| formula | space group | theory | result |
|---|---|---|---|
| Sr₂La₂MgMnO₈ | Pmm2, #25 | r²SCAN+U | n(La 5d) per atom summed over filled states 1.2; barycentre of the filled part of the La 5d band referenced to the valence band edge Ev -2.16 eV; n(La 4f) per atom summed over filled states 0.2; barycentre of the filled part of the La 4f band referenced to the valence band edge Ev -1.38 eV; n(Mn 3d) per atom summed over filled states 4.8; barycentre of the filled part of the Mn 3d band referenced to the valence band edge Ev -3.68 eV |
| Hf₃Ni₂Pd₂As₄ | Pm, #6 | r²SCAN | average Bader charge of Hf 1.70 e; average Bader charge of Ni -0.18 e; average Bader charge of Pd -0.47 e; average Bader charge of As -0.95 e |
| MgPuCl₆ | C2/m, #12 | r²SCAN+rVV10 | abs(m_spin) on Pu (SOC) 3.67 μB; net spin magnetisation including spin-orbit coupling 3.85 μB per formula unit |
| LiMnTeO₆ | P312, #149 | r²SCAN | Bader volume averaged over Li sites 3.4 Å³; Bader volume averaged over Mn sites 6.5 Å³; Bader volume averaged over Te sites 8.6 Å³; Bader volume averaged over O sites 13.2 Å³ |
| C5H5N5O2 | P-1 | r²SCAN | band gap Eg neglecting spin-orbit coupling (r2SCAN) 1.79 eV |
| monoclinic double perovskite Sr₂CrSbO₆ | C2/m, #12 | r²SCAN+U | average Bader charge of Sr 1.63 e; average Bader charge of Cr 1.92 e; average Bader charge of Sb 3.09 e; average Bader charge of O -1.38 e |
| LaAlIrO6 | P-31c | r²SCAN | dE_g/dP -3.4 meV/GPa; calculated volumetric deformation potential of the energy gap 0.51 eV; calculated volume deformation potential of the minimum direct band gap 0.30 eV; slope of ln(magnetic moment) vs. ln(volume) 0.07; B 149 GPa |
| CsKSeO3 | P-3m1 | r²SCAN | Bader volume averaged over Cs sites 34.1 Å³; Bader volume averaged over K sites 19.9 Å³; Bader volume averaged over Se sites 19.3 Å³; Bader volume averaged over O sites 17.8 Å³ |
| Y₅Sc₄Mg | P2/m, #10 | r²SCAN | elastic stiffness constant C11 68.2 GPa; elastic stiffness constant C12 32.8 GPa; elastic stiffness constant C13 34.6 GPa; elastic stiffness constant C22 79.9 GPa; elastic stiffness constant C23 30.9 GPa; elastic stiffness constant C33 67.6 GPa |
| LiCrHfS₄ | Imma, #74 | r²SCAN | abs(m_spin) on Cr (SOC) 2.78 μB |
| La₂YAlO | P4/mmm, #123 | r²SCAN | average Bader charge of La 1.04 e; average Bader charge of Y 1.27 e; average Bader charge of Al -1.82 e; average Bader charge of O -1.52 e |
| Cs₂HgGaI₃ | Immm, #71 | r²SCAN+rVV10 | wavelength at the reflectance minimum 510 nm; minimum reflectance of the dip 13 % |